Simulation summary

HSE06 gives NbHfS2Te2 (space group P3m1) (remark: doubtful: it includes the strain energy of another functional's geometry) a heat of formation of -1.0 eV per atom.

r2SCAN gives Ni5Ag2 (space group I4/mmm) (remark: doubtful; without LO-TO splitting) a highest optical phonon frequency at Γ of 276 cm-1.